Simulation summary

crystal & symmetry & system & method & result & experiment \\
\hline
A-type Y2O3 & P-3m1 & (0001) surface, 17.3 Å film & PBEsol & conduction band minimum below the vacuum level 2.13 eV & Y2O3 (Ia-3): electron affinity 1.84 eV \\
TiVSi4 & #22 & (110)-oriented surface, 6.1 Å film & PET-MAD-S 1.6 (machine-learned potential) & E_surf 2.67 J/m² & - \\